DFT results

rVV10 predicts that Cr substituting for Sn (site 2 of 3) in Sn3GeS3Se5 (P3m1) (1 in 12) (remark: doubtful: it relaxed to a cell whose proportions differ from the given one's by over 8%) has a cell spin magnetic moment of 2.5 Bohr magnetons and a highest spin magnetic moment among all atomic sites of 2.635 Bohr magnetons.
DFT (r2SCAN) gives Mn_Ge in tetragonal Cu2ZnGeTe4 (I-42m, no. 121) (1 in 4) (remark: doubtful: the moment doesn't fit the electron count, so bands are partly filled on this k-mesh) a cell spin magnetic moment of 3.891 Bohr magnetons and a highest spin magnetic moment among all atomic sites of 4.272 Bohr magnetons.
r2SCAN+D3(BJ)-ATM predicts that F substituting for O (next to 1 P) in Y2VPO8 (I-4m2) (1 in 24) has a cell spin magnetic moment of 1 Bohr magnetons and a highest spin magnetic moment among all atomic sites of 0.674 Bohr magnetons.
DFT (PBEsol) predicts that V_Zr^0 in monoclinic Na2MgZrSe4 (P2/m, no. 10) (32-atom cell) (remark: doubtful: the moment doesn't fit the electron count, so bands are partly filled on this k-mesh) has a cell spin magnetic moment of 1.445 Bohr magnetons and a highest spin magnetic moment among all atomic sites of 0.172 Bohr magnetons.
PBEsol+D3 predicts that Cu_i^0 in triclinic RbGaF3 (P1, no. 1) (30-atom cell) has a cell spin magnetic moment of 1 Bohr magnetons and a highest spin magnetic moment among all atomic sites of 0.173 Bohr magnetons.
DFT (LDA) gives Fe_In (11-fold site) in trigonal Ni2In3 (P-3m1, no. 164) (1 in 18) (remark: doubtful) a cell spin magnetic moment of 3.381 Bohr magnetons.
GAM gives Ni_Cr in monoclinic Cr2Si2O7 (C2/m, no. 12) (1 in 6) (remark: not the ground state) a cell spin magnetic moment of 16 Bohr magnetons and a highest spin magnetic moment among all atomic sites of 2.905 Bohr magnetons.
DFT (LDA) gives Zn_W^0 (site 1 of 3) in monoclinic MgZn3W4O16 (P2, no. 3) (24-atom cell) a cell spin magnetic moment of 4 Bohr magnetons and a highest spin magnetic moment among all atomic sites of 0.871 Bohr magnetons.
DFT (r2SCAN) predicts that V_Y^0 (site 2 of 3) in tetragonal Y3Sc2InN6 (P4mm, no. 99) (48-atom cell) (remark: doubtful: the moment doesn't fit the electron count, so bands are partly filled on this k-mesh) has a cell spin magnetic moment of 2.482 Bohr magnetons and a highest spin magnetic moment among all atomic sites of 0.403 Bohr magnetons.
MGGAC gives C_N (site 5 of 7) in rhombohedral Al5B2N7 (R3m, no. 160) (3.57% C) a cell spin magnetic moment of 1.01 Bohr magnetons and a highest spin magnetic moment among all atomic sites of 0.294 Bohr magnetons.
TM predicts that P_O (4-fold site) in monoclinic fergusonite LuNbO4 (12.5% P) has a cell spin magnetic moment of 1 Bohr magnetons and a highest spin magnetic moment among all atomic sites of 0.286 Bohr magnetons.
DFT (r2SCAN) predicts that Ga_Cu (site 2 of 2) in tetragonal SrCaCu2F8 (I-4, no. 82) (1 in 8) has a cell spin magnetic moment of 6 Bohr magnetons and a highest spin magnetic moment among all atomic sites of 0.773 Bohr magnetons.
DFT (LDA) predicts that Mg substituting for Li in LiO (C2/m) (1 in 24) has a cell spin magnetic moment of 1 Bohr magnetons and a highest spin magnetic moment among all atomic sites of 0.445 Bohr magnetons.
DFT (r2SCAN) gives Br substituting for Se in Cs2Pt3Se4 (Fmmm) (1 in 16) a cell spin magnetic moment of 1 Bohr magnetons and a highest spin magnetic moment among all atomic sites of 0.198 Bohr magnetons.
DFT (r2SCAN) gives Mn substituting for Pt in PtN2 (Pa-3) (1 in 16) a cell spin magnetic moment of 3 Bohr magnetons and a highest spin magnetic moment among all atomic sites of 3.049 Bohr magnetons.
BEEF-vdW predicts that vanadium on the Ge site in CdGeP2 chalcopyrite (1 in 8) has a cell spin magnetic moment of 0.999 Bohr magnetons and a highest spin magnetic moment among all atomic sites of 0.992 Bohr magnetons.